Computed values

magnesite (MgCO₃) [R3̄c], under biaxial strain of -1.5% in the (112̄0) plane | MACE-MPA-0 (machine-learned potential) | strain-induced change in total energy: 3.064 meV per atom | mean in-plane normal stress in the tension-positive convention: -3.522 GPa
ordered Hf₀.₂₅Zr₀.₇₅O₂ [Pmm2], under biaxial strain of +2% in the (010) plane | DFT-PBEsol | strain-induced change in total energy: 8.200 meV per atom | mean in-plane normal stress in the tension-positive convention: 5.515 GPa
Ag₈SnSe₆ [Pmn2₁], +1.8% [010]/[001] shear strain | DFT-PBE | strain-induced change in total energy: 0.181 meV per atom | shear stress component: 0.145 GPa
Cd2Hg2SeSTe2 [Pmm2], -0.75% biaxial strain in the (010) plane | DFT-PBEsol | strain-induced change in total energy: 0.874 meV per atom | mean in-plane normal stress in the tension-positive convention: -0.556 GPa
ordered In₀.₅Ga₀.₅AlO₃ [R3], under biaxial strain of -1.2% in the (0001) plane | DFT (LDA) | strain-induced change in total energy: 4.734 meV per atom | mean in-plane normal stress in the tension-positive convention: -6.449 GPa
CoNi3Si8 [C2/m], +2% biaxial strain in the (100) plane | GFN1-xTB (tight binding) | strain-induced change in total energy: 5.433 meV per atom | mean in-plane normal stress in the tension-positive convention: 2.904 GPa
ordered Cd₀.₅Hg₀.₅S₀.₅Te₀.₅ [P3m1], uniaxially strained by +2.4% along [0001] | DFT-PBEsol | strain-induced change in total energy: 3.049 meV per atom | uniaxial stress (+ tensile, − compressive): 1.464 GPa
InAl5Sb6 [C222], +3.6% uniaxial strain along [100] | DFT-PBEsol | strain-induced change in total energy: 6.298 meV per atom | uniaxial stress (+ tensile, − compressive): 1.943 GPa
MgZn4S5 [R3m], +3% biaxial strain in the (0001) plane | PET-OMat-S (machine-learned potential) | strain-induced change in total energy: 14.79 meV per atom | mean in-plane normal stress in the tension-positive convention: 3.626 GPa
ordered IrPtGe₀.₅Si₁.₅ [Pm], under biaxial strain of +2% in the (001) plane | PET-OMat-S (machine-learned potential) | strain-induced change in total energy: 10.36 meV per atom | mean in-plane normal stress in the tension-positive convention: 5.305 GPa
C14 Laves phase TiFe₂ [P6₃/mmc], uniaxially strained by +3.6% along [0001] | EAM (force field) | strain-induced change in total energy: 11.76 meV per atom | uniaxial stress (+ tensile, − compressive): 7.828 GPa
ScIn₂GaO₆ [R3], under biaxial strain of +1% in the (0001) plane | MACE-MPA-0 (machine-learned potential) | strain-induced change in total energy: 2.407 meV per atom | mean in-plane normal stress in the tension-positive convention: 3.180 GPa
ordered Mg₀.₂₅Cd₀.₂₅Zn₀.₅S [P3m1], under biaxial strain of +1% in the (0001) plane | SevenNet-0 (machine-learned potential) | strain-induced change in total energy: 1.432 meV per atom | mean in-plane normal stress in the tension-positive convention: 1.015 GPa
K₂CaC₂O₆ [R3̄m], under biaxial strain of -3% in the (0001) plane | DFT-r2SCAN | strain-induced change in total energy: 11.24 meV per atom | mean in-plane normal stress in the tension-positive convention: -4.262 GPa
ordered Cs₀.₅Rb₀.₅SnBr₃ [P4/mmm], (100) biaxial strain, ε∥ = +3%, ε⊥ = 0 | DFT-PBE (remark: doubtful) | strain-induced change in total energy: 10.12 meV per atom
Nb₂CO₂, 2D sheet, biaxially strained in plane by -2% | MACE-MPA-0 (machine-learned potential) | strain-induced change in total energy: 13.75 meV per atom | mean in-plane 2D stress (positive = tensile): -6.656 N/m
Bi4P2Te5Se [P3m1], +2% biaxial strain in the (10-10) plane, other dimensions held | optB88-vdW | strain-induced change in total energy: 6.998 meV per atom | mean in-plane normal stress in the tension-positive convention: 1.659 GPa
ordered CdS₀.₅Te₀.₅ [P3m1], under biaxial strain of +3% in the (0001) plane | Stillinger-Weber (force field) | strain-induced change in total energy: 15.35 meV per atom | mean in-plane normal stress in the tension-positive convention: 2.778 GPa
NbP [I4₁md], under biaxial strain of -0.5% in the (001) plane | DFT-PBEsol | strain-induced change in total energy: 0.798 meV per atom | mean in-plane normal stress in the tension-positive convention: -1.633 GPa
ThSbTe [P4/nmm], +1% biaxial strain in the (001) plane | MACE-MPA-0 (machine-learned potential) | strain-induced change in total energy: 2.667 meV per atom | mean in-plane normal stress in the tension-positive convention: 1.409 GPa
ordered Cd₀.₅Zn₀.₅Te [R3m], uniaxially strained by +1% along [112̄0] | bond-order (force field) | strain-induced change in total energy: 0.513 meV per atom | uniaxial stress (+ tensile, − compressive): 0.536 GPa
PdAu2In3 [Cmmm], -3% biaxial strain in the (100) plane, other dimensions held | PET-OMAD-S (machine-learned potential) (remark: doubtful: it relaxed to a cell whose proportions differ from the given one's by over 8%) | strain-induced change in total energy: 23.30 meV per atom | mean in-plane normal stress in the tension-positive convention: -6.661 GPa
ordered In₀.₅Ga₀.₂₅Al₀.₂₅N [Cm], uniaxially strained by +0.75% along [100] | PET-OMat-S (machine-learned potential) | strain-induced change in total energy: 0.626 meV per atom | uniaxial stress (+ tensile, − compressive): 1.975 GPa
marcasite-type OsP₂, uniaxially strained by -2% along [100] | MACE-MPA-0 (machine-learned potential) | strain-induced change in total energy: 5.361 meV per atom | uniaxial stress (+ tensile, − compressive): -5.754 GPa
K₂AgFeF₆ [Fm3̄m], uniaxially strained by -2% along [111] | CHGNet 0.3.0 (machine-learned potential) (remark: not the ground state) | strain-induced change in total energy: 0.269 meV per atom | uniaxial stress (+ tensile, − compressive): -0.299 GPa
hexagonal CdSe, uniaxially strained by -1% along [0001] | PET-OMat-S+D3(BJ) (machine-learned potential) | strain-induced change in total energy: 0.506 meV per atom | uniaxial stress (+ tensile, − compressive): -0.561 GPa
HfZr2MoC2N2 [Cm], +1.5% biaxial strain in the (001) plane | MACE-MPA-0 (machine-learned potential) | strain-induced change in total energy: 5.363 meV per atom | mean in-plane normal stress in the tension-positive convention: 4.549 GPa
Ni₂Cu₃ [C2/m], -3% strain along [100], no Poisson relaxation | MACE-MPA-0 (machine-learned potential) | strain-induced change in total energy: 9.544 meV per atom | uniaxial stress (+ tensile, − compressive): -9.208 GPa
AuPbO2 [P63/mmc], +1.6% uniaxial strain along [0001], other dimensions held | PET-MAD-S 1.6 (machine-learned potential) | strain-induced change in total energy: 2.960 meV per atom | uniaxial stress (+ tensile, − compressive): 3.260 GPa
Al3PAs2 [P3m1], +1.5% biaxial strain in the (0001) plane | DFT-r2SCAN | strain-induced change in total energy: 5.410 meV per atom | mean in-plane normal stress in the tension-positive convention: 2.598 GPa
rammelsbergite (NiAs₂), under biaxial strain of +0.8% in the (001) plane | MACE-MPA-0 (machine-learned potential) | strain-induced change in total energy: 0.914 meV per atom | mean in-plane normal stress in the tension-positive convention: 1.081 GPa
Hg₂P₃Cl [C2/c], +1.6% strain along [100], no Poisson relaxation | PET-OMAD-S (machine-learned potential) | strain-induced change in total energy: 1.518 meV per atom | uniaxial stress (+ tensile, − compressive): 1.402 GPa